First-principles data

Compound; Symmetry; Method; ρ [g/cm^3]; Average nearest-neighbor distance [angstrom]; Unit-cell edge length a [angstrom]; Average of the 8 shortest interatomic distances from the Sb site [angstrom]
InAuPdSb; F-43m; r2SCAN meta-GGA; 10.97; 2.983; 6.889; 2.983